Calculations on RhAsSe [P213] (P = 20 GPa) with DFT-r2SCAN (remark: without LO-TO splitting) yield a top zone-centre optical mode of 327 cm-1.
Calculations on Zr2Pt2AlSb [I-42d] (lattice parameters set to Zr2Ni2AlSb values) with DFT-PBEsol (remark: without LO-TO splitting) yield a top zone-centre optical mode of 368 cm-1.
Calculations on Al2In [Pmmn] with DFT-PBEsol (remark: without LO-TO splitting) yield a top zone-centre optical mode of 267 cm-1.
With DFT-HSE06, we obtain for B2 rhodium aluminide (biaxially strained by +2% in the (111) plane) (remark: without LO-TO splitting) a top zone-centre optical mode of 300 cm-1.